Within optB88-vdW, a neutral Ca vacancy in CaAg2 (space group Imma) (24-atom cell, Ag-rich) (remark: doubtful: it includes the strain energy of another functional's geometry) is found to have a defect formation energy of 1.81 eV. Within r2SCAN+rVV10, neutral cobalt on the zirconium site in Zr4Co7Ge6 (space group Im-3m, #229) (34-atom supercell, referenced to the pure elements) (remark: doubtful: it includes the strain energy of another functional's geometry) is found to have a defect formation energy of 3.19 eV. A neutral S vacancy in BaCu3S3 (space group Pm-3n) (28-atom cell, from the pure elements) was studied in DFT (r2SCAN) (remark: doubtful: two programs disagree under PBEsol), where its defect formation energy equals 2.61 eV. Within vdW-DF-cx, a neutral S vacancy in Y4Se3S (space group Pm-3m) (32-atom cell, from the pure elements) (remark: doubtful: it includes the strain energy of another functional's geometry) is found to have a defect formation energy of 4.71 eV.